Calculated properties

## amorphous indium gallium zinc oxide with an atomic ratio of In:Ga:Zn = 4:1:1, 12 Ga atoms, no defects, quench #7
HSE06 on r2SCAN geometries results
remark: such values missed their lab check; a learned potential made the glass
mean abs(C_Q) of Ga-71 over all sites: 16.3 MHz
site-averaged magnitude of the ⁷¹Ga NMR quadrupolar coupling C_Q (9 sites with 4 O in the first coordination shell): 15.9 MHz
site-averaged magnitude of the ⁷¹Ga NMR quadrupolar coupling C_Q (3 sites with 5 O in the first coordination shell): 17.5 MHz

## amorphous In-Ga-Zn oxide (In:Ga:Zn = 1:2:1), 36 Ga atoms, defect-free, quenched sample 6
r2SCAN results
remark: such values missed their lab check; a learned potential made the glass
mean abs(C_Q) of Ga-71 over all sites: 17.6 MHz
site-averaged magnitude of the ⁷¹Ga NMR quadrupolar coupling C_Q (30 sites with 4 O in the first coordination shell): 17.8 MHz
site-averaged magnitude of the ⁷¹Ga NMR quadrupolar coupling C_Q (6 sites with 5 O in the first coordination shell): 16.9 MHz

## a-Ga-Zn-O (cation ratio Ga:Zn = 5:1), 60 Ga atoms, no defects, quench #4
r2SCAN results
remark: such values missed their lab check; a learned potential made the glass
mean abs(C_Q) of Ga-71 over all sites: 16.4 MHz
site-averaged magnitude of the ⁷¹Ga NMR quadrupolar coupling C_Q (31 sites with 4 O in the first coordination shell): 17.8 MHz
site-averaged magnitude of the ⁷¹Ga NMR quadrupolar coupling C_Q (28 sites with 5 O in the first coordination shell): 15.3 MHz

## a-In-Ga-O (cation ratio In:Ga = 3:1), 18 Ga atoms, no defects, quench #8
r2SCAN results
remark: such values missed their lab check; a learned potential made the glass
mean abs(C_Q) of Ga-71 over all sites: 18.3 MHz
site-averaged magnitude of the ⁷¹Ga NMR quadrupolar coupling C_Q (8 sites with 4 O in the first coordination shell): 20.6 MHz
site-averaged magnitude of the ⁷¹Ga NMR quadrupolar coupling C_Q (9 sites with 5 O in the first coordination shell): 16.0 MHz

## a-Ga-Zn-O (cation ratio Ga:Zn = 2:1), 48 Ga atoms, no defects, quench #6
HSE06 on r2SCAN geometries results
remark: such values missed their lab check; a learned potential made the glass
mean abs(C_Q) of Ga-71 over all sites: 17.0 MHz
site-averaged magnitude of the ⁷¹Ga NMR quadrupolar coupling C_Q (39 sites with 4 O in the first coordination shell): 17.7 MHz
site-averaged magnitude of the ⁷¹Ga NMR quadrupolar coupling C_Q (8 sites with 5 O in the first coordination shell): 13.1 MHz